DFT results

compound & symmetry & theory & result \\
\hline
GePoO4 & I41/amd & r2SCAN shifted to the HSE06 gap & real part of the refractive index at 589 nm with the electric field perpendicular to c 2.24; refractive index along the c axis at 589 nm 2.30 \\
monoclinic Ag2 Br5 K1 Na2 & C2/m, monoclinic & r2SCAN+rVV10 shifted to the HSE06 gap & real part of the refractive index at 589 nm with the electric field 7° off the a axis 1.88; refractive index for 589 nm light polarised parallel to the b-axis 1.91; refractive index n for 589 nm light polarised almost normal to the a–b plane 1.91 \\
Cs2BaI2Cl2 & I4/mmm & r2SCAN+rVV10 shifted to the HSE06 gap & real part of the refractive index at 589 nm with the electric field perpendicular to c 1.71; refractive index along the c axis at 589 nm 1.76 \\
monoclinic Cs2 Hg1 I4 & P21/m, monoclinic & r2SCAN+rVV10 shifted to the HSE06 gap & real part of the refractive index at 589 nm with the electric field 45° off the a axis 2.03; index of refraction at 589 nm for light polarized 24° from the c-axis 2.05; refractive index for 589 nm light polarised parallel to the b-axis 2.11 \\
monoclinic Cs1 Te8 Tm5 & C2/m, monoclinic & r2SCAN+rVV10 shifted to the HSE06 gap & index of refraction at 589 nm for light polarized 13° from the c-axis 3.07; real part of the refractive index at 589 nm with the electric field 27° off the a axis 3.19; refractive index for 589 nm light polarised parallel to the b-axis 3.28 \\
monoclinic Ca1 K2 O4 Zn2 & C2/m, monoclinic & r2SCAN shifted to the HSE06 gap & refractive index n for 589 nm light polarised almost normal to the a–b plane 1.77; refractive index for 589 nm light polarised parallel to the b-axis 1.83; real part of the refractive index at 589 nm with the electric field 7° off the a axis 1.84 \\
triclinic C20H6F12O12S4 & P-1, triclinic & r2SCAN+rVV10 shifted to the HSE06 gap & real part of the refractive index at 589 nm with the electric field 45° off the a axis 1.56; index of refraction at 589 nm for light polarized 39° from the c-axis 1.89; refractive index at 589 nm in a direction 43° from the b axis 2.21 \\
rhombohedral Cr3 Fe1 Mn2 O8 & R-3m, rhombohedral & r2SCAN+U shifted to the HSE06 gap & real part of the refractive index at 589 nm with the electric field perpendicular to c 2.27; refractive index along the c axis at 589 nm 2.22 \\